Computed values

When RuSbO4 (I4_1md, tetragonal) is calculated with DFT-r2SCAN, the shear modulus G is 102 GPa and the E is 266 GPa.

When Ga2Sc6BC (Fm-3m, cubic) is calculated with DFT-PBEsol, the shear modulus G is 71 GPa and the E is 171 GPa.

We ran DFT-PBEsol on CrLu3Nd3SbTe (P-6, hexagonal) and found that its shear modulus G is 37 GPa and its E is 92 GPa.

We ran DFT-r2SCAN on In2CuCo3Ti2 (Pn-3m, cubic) and found that its shear modulus G is 75 GPa and its E is 192 GPa.